Calculated properties

Crystal; Symmetry; Case; Method; Remark; Result
Fe4Mn3; R3; -; DFT-r2SCAN; doubtful: the cells may be in different spin or electronic states, so their differences needn't come from the stated change; "electronic density of states near the Fermi level (within about 0.4 eV) 0.936 states/eV per atom; spin polarization near the Fermi level 44.21 %; largest local spin magnetic moment μ_spin 2.554 Bohr magnetons"
PtPd3Si8; C2/m; -; DFT-r2SCAN; doubtful: the k-mesh, or the interpolation on it, may be too coarse; electronic density of states near the Fermi level (within about 0.4 eV) 0.312 states/eV per atom
MoW2N3; P-6m2; -; DFT-PBEsol; -; electronic density of states near the Fermi level (within about 0.4 eV) 0.524 states/eV per atom
IrMgP; P2_1/c; -; DFT-HSE06; doubtful: it includes the strain energy of another functional's geometry; formation energy from the elements -0.76 eV per atom
FeSi-type osmium monosilicide; P2_13; -; DFT-r2SCAN; doubtful: two programs disagree under PBEsol; CBM effective mass 2.29 m₀
BiSF; P3m1; sheet, 2 layers; r2SCAN+D3(BJ); -; "avg. NN distance r_NN 2.554 Å; vertical height h between the lowest and highest atoms 7.315 Å"
α-copper(II) orthovanadate; -; point defect Cr(Cu) (4-fold site), substituted fraction x = 1/6; vdW-DF-C09; doubtful: the moment doesn't fit the electron count, so bands are partly filled on this k-mesh; "total magnetization of the cell 4.411 Bohr magnetons; largest local spin magnetic moment μ_spin 3.192 Bohr magnetons"
KH4F5; I41/a; Cs substituting for K, 1 in 4; DFT-HSE06; -; "calculated largest eigenvalue gap in the neighborhood of the Fermi level 9.631 eV; calculated gap between the highest occupied and lowest unoccupied levels 9.631 eV"